First-principles data

Crystal  Space group  Case  Theory  Result  lab value
tetragonal CePt<sub>3</sub>Si  P4mm  -  DFT-r2SCAN  density 13.64 g/cm3; decomposition energy (negative if stable) -59 meV atom⁻¹; energy of cohesion 6.29 eV atom⁻¹; electronic density of states at the Fermi level N(E<sub>F</sub>) 0.83 per eV per atom  -
pyrochlore lanthanum stannate  -  -  HSEsol  calculated energy band gap 4.59 eV  band gap 4.5 eV (pyrochlore)
KNd2NbO6  C2/m  temperature: 300, mass of: K, mass: 156.0  Boltzmann equation in the hybrid HSE06, with K's mass set to 156  wave-like tunneling fraction of κ<sub>L</sub> at room temperature from the HSE06 Boltzmann transport equation with one element's atomic mass altered 11.78 %; four-phonon scattering fraction for heat-carrying phonons at room temperature (BTE, HSE06, one element's mass changed) 6.6 %; median mean free path for heat conduction at room temperature from the phonon Boltzmann equation with HSE06 and a modified mass for one element 52.2 nm; κ<sub>L</sub> along a at room temperature (HSE06 BTE, one element's mass changed) 2.92 W/m·K; HSE06 phonon thermal conductivity in the b direction at room temperature from Boltzmann transport theory with one element's mass artificially altered 3.74 W/m·K; c-axis lattice thermal conductivity κ<sub>l</sub> at room temperature from Boltzmann transport with the HSE06 hybrid functional and a modified mass for one element 2.72 W/m·K  -
monoclinic strontium metaniobate (SrNb<sub>2</sub>O<sub>6</sub>)  P2<sub>1</sub>/c  -  DFT-r2SCAN  lattice contribution to the thermal conductivity along a at room temperature (Boltzmann transport, r2SCAN functional) 4.99 W/m·K; b-axis lattice thermal conductivity at room temperature from the Boltzmann transport equation with r2SCAN 3.65 W/m·K; c-axis phonon thermal conductivity κ<sub>ph</sub> at room temperature (Boltzmann transport equation, r²SCAN meta-GGA) 3.65 W/m·K; phonon mean free path at 50% cumulative lattice thermal conductivity at room temperature (BTE, r2SCAN) 22.4 nm; direction-averaged phonon thermal conductivity of the isotopically pure crystal at room temperature from the Boltzmann transport equation with r2SCAN 4.10 W/m·K; four-phonon contribution to the total scattering rate of heat-carrying phonons at room temperature (BTE, r2SCAN) 4.0 %  -
monoclinic Sc<sub>5</sub>GeS<sub>5</sub>  C2/m  -  DFT-r2SCAN  bulk modulus 83 GPa  -
Al2Se3  R-3m  -  HSE06+D3  calculated energy band gap 0.84 eV  Al2Se3 (wurtzite, P63mc): band gap 3.1 eV (298 K)
perovskite holmium scandate  -  element: O, site: O1  BSE on r2SCAN  BSE depth of the lowest-energy O K-edge XAS peak below the CBM 1.1 eV; X-ray linear dichroism (XLD) at the oxygen K edge 2.03 Mb  -
monoclinic LaTa<sub>3</sub>O<sub>9</sub>(101) surface  P2<sub>1</sub>/m  -  DFT-r2SCAN  E<sub>surf</sub> 0.66 J m-2  -
Ge(OH)Br  P-1  -  r2SCAN+rVV10  calculated energy band gap 3.01 eV  -
monoclinic SrLaMgTaO<sub>6</sub>  Pc  -  DFT-r2SCAN  modulus of elasticity in shear 83 GPa; E 210 GPa  -
cubic TiW<sub>2</sub>Re(210) surface  F-43m  -  DFT-r2SCAN  work function 4.21 eV  -
tetragonal Ag<sub>2</sub>GaAlSe<sub>4</sub>  I-4  -  DD-RSH-CAM with spin-orbit coupling  calculated excess of the smallest direct bandgap over the fundamental bandgap at the DD-RSH-CAM level 0.00 eV  -
Li2S2  P42/mnm  (112) surface  DFT-r2SCAN  E<sub>surf</sub> 0.41 J m-2  -
CaCd2ZnSe4  I-42m  -  r2SCAN+rVV10  lattice contribution to the thermal conductivity along a at room temperature (Boltzmann transport, r2SCAN functional) 1.93 W/m·K; b-axis lattice thermal conductivity at room temperature from the Boltzmann transport equation with r2SCAN 1.93 W/m·K; c-axis phonon thermal conductivity κ<sub>ph</sub> at room temperature (Boltzmann transport equation, r²SCAN meta-GGA) 1.69 W/m·K; phonon mean free path at 50% cumulative lattice thermal conductivity at room temperature (BTE, r2SCAN) 17.2 nm; direction-averaged phonon thermal conductivity of the isotopically pure crystal at room temperature from the Boltzmann transport equation with r2SCAN 1.86 W/m·K; four-phonon contribution to the total scattering rate of heat-carrying phonons at room temperature (BTE, r2SCAN) 17.1 %  -
tetragonal Au<sub>4</sub>Si  I-42m  -  DFT-r2SCAN  ΔH<sub>f</sub> -0.02 eV atom⁻¹  -
hexagonal GdCo<sub>3</sub>B<sub>2</sub>  P6/mmm  -  phonons alone in PBEsol, with the spins held in order, at 300 K  mean free path of conduction electrons at room temperature limited by lattice vibrations alone 7.0 nm; phonon contribution to the electrical resistivity at room temperature 16.35 uOhm cm  -